SiO2 (Pm-3m, No. 221) | r2SCAN | formation energy: -3.0 eV/atom; vs observed: SiO2 (alpha quartz, P3121): formation enthalpy = -910.7 kJ/mol (single crystal, 298.15 K)
Lu3B5O12 (Pmna, No. 53) | HSE06 | formation energy: -3.0 eV/atom